Computed values

* Ti2AlC [P6_3/mmc], P at a vacancy trap on the Ti sublattice: PBEsol on rescaled r2SCAN geometries (remark: not checked against measurements; the lone vacancy reconstructs, with one Al atom moved from its own site to a site of Ti) base-10 logarithm of the number of vacancies per host atom needed to bind half of the phosphorus atoms at 100 °C -40.4, base-10 logarithm of the number of vacancies per host atom needed to bind half of the phosphorus atoms at 400 °C -22.9, base-10 logarithm of the number of vacancies per host atom needed to bind half of the phosphorus atoms at 800 °C -14.8
* CoSi [P2_13], P at a vacancy trap on the Si sublattice: r2SCAN (remark: not checked against measurements) base-10 logarithm of the number of vacancies per host atom needed to bind half of the phosphorus atoms at 100 °C -110.0, base-10 logarithm of the number of vacancies per host atom needed to bind half of the phosphorus atoms at 400 °C -61.0, base-10 logarithm of the number of vacancies per host atom needed to bind half of the phosphorus atoms at 800 °C -38.3